First-principles data

crystal  case  method  remark  harmonic wavenumber [cm-1]  anharmonic wavenumber (Morse estimate) [cm-1]  harmonic wavenumber with D in place of H [cm-1]
α-cristobalite SiO2(101) surface with 4.9 single silanol groups per nm²  band of the symmetric C-H stretch of CH3 bonded to C (one mode per cell) at the reacting site after the step O-MoCl4* + AlEt3 → O-MoEtCl3* + AlEt2Cl (earlier: MoCl5 binds at O-H and loses Cl as HCl), 1.6 nm² supercell  r²SCAN+rVV10  such values missed their lab check in r2SCAN+rVV10; the product may have lower forms  3014  2884  2165